Calculated properties

SiO2 (P3121), α-quartz type, relaxed shear deformation along [2-1-10] on (01-11)
functional: r²SCAN
remark: the indices depend on the axes' setting, which may be turned 180° about c from the usual one
length of the most stretched Si–O bond at 17.5% shear strain: 1.631 angstrom
length of the most stretched Si–O bond at 21% shear strain: 1.639 angstrom
length of the most stretched Si–O bond at 24.5% shear strain: 1.649 angstrom
length of the most stretched Si–O bond at 28% shear strain: 1.661 angstrom
length of the most stretched Si–O bond at 29.8% shear strain: 1.668 angstrom
length of the most stretched Si–O bond at 31.5% shear strain: 1.677 angstrom